Computed values

| compound | symmetry | system | method | remark | hafnium-177 hyperfine interaction tensor eigenvalue closest to zero [MHz] | principal component of A(¹⁷⁷Hf) with the second-largest magnitude [MHz] | ¹⁷⁷Hf principal hyperfine coupling constant (largest in magnitude) [MHz] |
|---|---|---|---|---|---|---|---|
| monoclinic hafnium oxide | - | pair made of hydrogen in an interstitial position and tantalum replacing hafnium (H$_{\mathrm{i}}$–Ta$_{\mathrm{Hf}}$), charge -1, spin 1/2, about C1 symmetry, nucleus: Hf with 7 O at 2.07 to 2.25 Å, 3.49 Å from the atom with the most spin | HSE | hardly checked against measurements for such a metal; the isotropic part lacks core polarization | 8.23 | 8.60 | 9.07 |
| HZO (HfZrO$_4$) | Pc, no. 7 | pair made of tungsten replacing hafnium and gallium replacing hafnium (WHf–GaHf), polar orthorhombic phase, Hf and Zr in alternate (001) planes, charge 0, spin 1/2, about C1 symmetry, nucleus: Hf with 7 O at 2.02 to 2.27 Å, 3.77 Å from the atom with the most spin | HSE | hardly checked against measurements for such a metal; the isotropic part lacks core polarization | 3.10 | 3.24 | 4.19 |